Simulation summary

hybrid DFT (HSE06) gives a vacancy on the aluminum sublattice (V_{Al}) in theta-Al2O3 (Al sublattice position coordinated by 4 O atoms, mean separation 1.77 Å, total spin magnetization 2 μB (charge state +1), 3 μB (charge state 0)) (remark: the spin is unsure; the carrier changes its orbital on the way; one vibration describes it poorly; from an extrapolated curve; such barriers missed their lab check, and real ones can be far lower) a classical e⁻ capture barrier (CCD curve crossing, q_initial = +1) of 0.06 eV and a classical hole-capture energy barrier from the crossing of the configuration-coordinate curves, initial charge 0 of 1.88 eV. optB86b-vdW on r²SCAN geometries predicts that dissolved Fe in Ti2N in P42/mnm (rich limits set by the pure elements or spontaneous vacancies, ignoring other compounds) (remark: not checked against measurements) has an equilibrium interstitial diffusion activation energy Q in the Ti-rich limit, measured from its lowest-energy site of 1.43 eV and an equilibrium interstitial diffusion activation energy Q in the N-rich limit, measured from its lowest-energy site of 3.36 eV. RPBE//r²SCAN+rVV10 gives the reaction H2(g) + Cl* → H* + HCl(g) (exchange with a surface group; the molecule's H atom bonds to the surface group's Cl atom, and the rest of the molecule stays on the surface) at a surface In atom at the trench's edge on β2(2×4) InAs (001) slab with an otherwise bare surface (neighbouring As site occupied by H, cell area 2.96 nm²) (remark: not checked against measurements) an E_ads before reaction (negative = bound) of 0.03 eV, an E_rxn (separated products vs. separated reactants) of 1.06 eV, an energy change from separated reactants to products still adsorbed on the surface of 1.27 eV and an energy of desorption of the gaseous product of -0.21 eV. PBEsol on HSE06 geometries predicts that the vacancy–manganese complex (V_{N}–Mn_{Ga}) in wurtzite GaN in P63mc (charge +1, spin 2, about Cs symmetry, nucleus: Ga with 4 N at 1.93 to 1.95 Å, 3.23 Å from the atom with the most spin, mean of 2 alike) has a ⁶⁹Ga quadrupole coupling constant of -4.16 MHz and a spin density integrated over the atom's Voronoi cell of 0.017 electrons. hybrid DFT (HSE06) predicts that C on Si's site near the interface of SiO2 on 4H-SiC(1-100) (1.3 Å into the 4H-SiC from interface 2, at a site bonded to 3 C + 1 O) (remark: one site in one model; one charge is only metastable; this method missed its lab check) has an ε(+1/0) − E_VBM, 4H-SiC of -0.29 eV, an E_C − E(+1/0) for 4H-SiC of 3.42 eV, a defect level (+1/0) above E_V of a-SiO2 of 2.21 eV, a (+1/0) charge transition level below the CBM of amorphous SiO2 of 5.26 eV, an ε(0/-1) − E_VBM, 4H-SiC of 4.04 eV and an E_C − E(0/-1) for 4H-SiC of -0.91 eV. ωB97M-V/C-PCM//B3LYP-D4 predicts that Si-O bond breaking by HF(aq) in SiO2 modeled as a Si(OH)2F-OSiH3 cluster (etchant 1 mol dm⁻³, 1 additional explicit solvent water, associative mechanism) (remark: this method missed its lab check) has a Δ‡G at 25 °C (greatest increase from the reactants or any preceding local minimum) of 65.9 kJ mol⁻¹ and a log₁₀(k_TST/s⁻¹) per bond (25 °C, [etchant] = 1 M) of 1.2. DFT (PBEsol) predicts that a lanthanum interstitial (La_{i}) in zinc-blende InP in F-43m (ground-state configuration along the migration path) (remark: a rival form or path lies close; the same calculation in r2SCAN missed its lab check) has a principal value of the isotropic elastic dipole tensor, P, for q = +3 and E_F = E_VBM (positive = expansive) of 19.9 eV. DFT (PBEsol) predicts that Fe_6 on low-temperature (α) cristobalite SiO2(101), 4.9 F·nm⁻² (most stable cluster geometry obtained, surface reaction not included) (remark: the same calculation in r2SCAN+rVV10 missed its lab check; rests on an intact structure that is metastable against reacting with the surface) has an energy to remove one atom from the cluster as an isolated adatom of 3.88 eV, an energy to split into supported clusters of 4 and 2 atoms of 4.20 eV and an energy to split into supported clusters of 3 and 3 atoms of 4.66 eV. DFT (r2SCAN) gives Mg on Ga's site with added H near the interface of pseudomorphic Al0.25Ga0.75N on GaN(0001) (4.0 Å into the Al0.25Ga0.75N from interface 1, the Ga face, (0001), of GaN against Al0.25Ga0.75N) (remark: one site in one model; shallow levels aren't counted) a stable charge from the valence band maximum to the conduction band minimum of GaN of 0.00 e. hybrid DFT (HSE06) gives V_O+S near the SiO2/Si0.75Ge0.25(001) interface, with the Si0.75Ge0.25 strained to Si (depth in Si0.75Ge0.25 = 0.3 Å, relative to interface 1) (remark: one site in one model) a net spin polarization N↑ − N↓ in charge state 0 of 0.00 Bohr magnetons, a nearest-neighbor distance of the S atom, to Si, charge state 0 of 2.120 Å and a Q(S) from IAO analysis, charge state 0 of -0.37 e. rev-vdW-DF2 predicts that diffusion of the interstitial H along the coincidence interface of Si-terminated CoSi2(111) with two sheets of graphene (3:7 surface unit cell match, twist angle 10.9°, graphene strain 0.1% and 0.1%) (remark: the same calculation in r2SCAN missed its lab check; an idealized interface) has a ΔE_seg (reference: same defect in bulk CoSi2, negative = segregation favored) of -1.28 eV. DFT (r2SCAN) gives an O atom (bonded to 1 In and 3 Zn; 2.99 Å from the defect) at an O vacancy holding one H (charge -1; as H on metal; the missing O was bonded to 1 In and 3 Zn; nearest metals Zn at 1.7 Å, Zn at 1.9 Å, In at 2.1 Å, Zn at 2.6 Å and Zn at 2.9 Å) in amorphous indium-zinc oxide (1:5 In:Zn) (remark: such values missed their lab check; a learned potential made the glass; it may ionize in a larger cell; metals trap two of the electrons, and in HSE06 such forms are almost never as stable as charge +1) a ¹⁷O C_Q of 2.72 MHz and an asymmetry parameter of the nuclear quadrupole interaction of 0.18. rev-vdW-DF2//r²SCAN+rVV10 predicts that the reaction H2O(g) → O(surface) + H2(g) on Si0.5Ge0.5(100) p(2×2) buckled-dimer surface with 6.5 O atoms nm⁻² adsorbed on the initially clean surface (surface area of 1.23 nm² per cell) (remark: r2SCAN+rVV10 missed its lab check on metals; a rebuilt layer, which a real surface needn't reach; one random arrangement of the alloy) has a mean energy of reaction for building up this coverage from zero of -1.58 eV. RPBE ΔSCF on r²SCAN+rVV10 geometries gives a Cl atom (in BCl2; bonded to B, and to 3 Ta of the surface) of the adsorbed product of the step BCl3 → BCl2* + Cl* on Ta(110) (clean surface) (surface coverage 0.81 nm⁻²) (remark: its lab check passed, but had no case like this; the product may have lower forms) a binding energy of the Cl 2p3/2 photoemission line (zero at the Fermi level, calibrated using one measured line) of 200.20 eV. optB88-vdW//rev-vdW-DF2 gives NO-covered Si/Ti-terminated Ti5Si3(0001) (in-plane cell area 1.44 nm²) (remark: not checked against measurements; the program warned about an electronic state) an E_ads per adsorbate at 0.7 nm⁻² (average, negative = bound) of -4.68 eV, an E_ads per adsorbate at 1.4 nm⁻² (average, negative = bound) of -4.68 eV, an E_ads per adsorbate at 4.2 nm⁻² (average, negative = bound) of -3.61 eV, an E_ads per adsorbate at 5.6 nm⁻² (average, negative = bound) of -3.33 eV and an E_ads per adsorbate at 6.9 nm⁻² (average, negative = bound) of -3.13 eV. DFT (r2SCAN) predicts that In2O3 (Ia-3) with Ce on 3.12% of the In sites (9.5×10²⁰ cm⁻³) (periodic array of neutral dopants, site beside 6 O, at the undoped r2SCAN lattice, site symmetry 2, no spin-orbit coupling) (remark: not checked against measurements; another form is close in energy, and other methods may prefer it; dopant states pin the Fermi level, so the carrier count is an estimate) has a Fermi energy E_F above the conduction-band minimum (CBM) of 0.749 eV. RPBE gives diffusion of the pair of substitutional Ti and a vacancy on Si sites along the Σ11 (113)[1-10] symmetric tilt grain boundary in fluorite NiSi2 (remark: not checked against measurements) a ΔE_seg (reference: same defect in bulk NiSi2, negative = segregation favored) of -1.56 eV. r²SCAN+rVV10 gives a shorted capacitor of polar (Pca21) Hf0.5Zr0.5O2 (001) between Mo(110) electrodes (8 cation planes thick, ordered alloy, bcc Mo strained to fit the film, abrupt single-domain model, polarization counted from cubic fluorite, polarized from bottom to top, with one added H atom between cation planes 3 and 4 from the bottom, one per 79 Å², neutral cell) (remark: not checked against measurements) a relaxed separation between the added H and the closest O of 0.97 Å and a relaxed separation between the added H and the closest Hf of 2.40 Å. RPBE gives Al migration along the N-terminated Ir(111)/TiN(111) coincidence interface (16:13 supercell match, relative rotation 13.9°, with the strain (0.8% and 0.8%) applied to TiN) (remark: the same calculation in r2SCAN missed its lab check; an idealized interface) an energy difference between substitutional Al and the most stable state of Al there of 0.00 eV, an energy of the Al–vacancy complex on Ir sites above the most stable Al configuration there of 0.47 eV and a relative stability of the Al interstitial/interstitialcy (energy above the lowest-energy Al state there) of 0.25 eV. DFT (r2SCAN) gives an isolated [100] wire in vacuum, 1.52 nm in diameter, of OsSi in Pm-3m (periodic Os21Si21 cell of 42 atoms, current parallel to the wire, at 300 K) (remark: not checked against measurements) a ballistic-limit conductance (chemical potential shift Δμ = -0.2 eV) of 16.1 G₀, a ballistic-limit conductance (chemical potential shift Δμ = -0.1 eV) of 14.5 G₀, a ballistic-limit conductance (chemical potential shift Δμ = +0.1 eV) of 12.8 G₀ and a ballistic-limit conductance (chemical potential shift Δμ = +0.2 eV) of 12.7 G₀. HSE06 ΔSCF on r²SCAN geometries gives a Ga atom (with a share of the trapped electrons; neighbours O at 1.89, 1.92 and 1.96 Å; nearest metal Ga at 2.63 Å; 1.49 Å from the defect) at an O vacancy (charge 0; the missing O was bonded to 2 Ga and 1 Zn; nearest metals Ga at 1.5 Å, Ga at 1.6 Å, Zn at 2.3 Å, Zn at 3.3 Å and Ga at 3.6 Å) in amorphous Ga-Zn oxide (Ga:Zn = 1:1) (remark: not checked against measurements; a learned potential made the glass) a XPS chemical shift ΔE_b of the Ga 2p level relative to its mean in the defect-free film of -0.05 eV. rev-vdW-DF2 gives the dissociation of adsorbed CHC(O)CHCC into adsorbed CHCCHCC and O on the Al/Ru-terminated RuAl(110) surface (remark: this method missed its lab check) a barrier height from the adsorbed reactant to the transition state of 0.69 eV. TASK gives a Si vacancy near the interface of HfO2/SiO2 on Si (110) (at a depth of 4.4 Å in the Si from interface 1, between its upper (110) surface and SiO2, site bound to 4 Si) (remark: one site in one model; one charge is only metastable; a nearby site is lower; a lower state of another sort isn't counted; the same calculation in HSE06 missed its lab check) an E_t − E_v (+2/+1), Si of -0.45 eV and an E_t − E_v (+1/0), Si of -0.16 eV. DFT (r2SCAN) gives a Ga atom (bonded to 4 O; 3.57 Å from the defect) at an O vacancy holding one H (charge -1; as H on metal; the missing O was bonded to 1 In and 3 Zn; nearest metals Zn at 1.7 Å, Zn at 1.9 Å, In at 2.0 Å, Zn at 2.1 Å and Zn at 3.3 Å) in amorphous In-Ga-Zn oxide (In:Ga:Zn = 3:1:2) (remark: not checked against measurements; a learned potential made the glass; it may ionize in a larger cell; metals trap two of the electrons, and in HSE06 such forms are almost never as stable as charge +1; without the cell's charged background, about 0.2 eV higher per unit of positive charge; with the core hole its sign may differ) a ΔE_B(Ga 1s, initial state) with respect to the pristine-film Ga average of -0.29 eV and an initial-state Ga 1s core-level binding energy shift relative to the same atom in the defect-free structure of 0.01 eV.